r²SCAN+rVV10 gives one adsorbed Cu atom at an A-type step (square microfacet) of Cu(111) with an alternating Cu–Zn step edge (remark: the added element's arrangement is assumed) a minimum Cu distance at the step's foot of 2.38 Å, a Bader net atomic charge at the bottom of the step of -0.01 e and an absolute value of the Hirshfeld magnetic moment at the step's foot of 0.00 Bohr magnetons.